formula	system	theory	remark	result
(101)-oriented alpha-cristobalite SiO2 with a silanol number of 4.9 OH/nm2 (all single silanols)	reaction O-H* + SiH2(NMe2)2 → O-SiH2(NMe2)* + HNMe2 (first ligand exchange), simulation cell of area 1.63 nm²	r²SCAN+rVV10	this method missed its lab check on barriers; other bonds change too; the saddle may be that of another motion	activation barrier (from an intermediate) 0.63 eV; transition-state energy (relative to the separated reactants) -0.68 eV; reverse barrier (from an intermediate) 1.35 eV; overall barrier (largest rise from any state to a later one, desorption included) 1.12 eV
Ge(001)-(2×1):H surface, apart from the reacting sites	reaction F* + H* → HF(g) (recombinative desorption) at the two atoms of one dimer (Ge-F and Ge-H), surface supercell of 2.56 nm²	HSE06-D3(BJ)//r²SCAN+rVV10 with a ωB97M-V cluster correction	r2SCAN+rVV10 missed its lab check on barriers	activation barrier 1.97 eV; reverse barrier (from the adsorbed products) 0.48 eV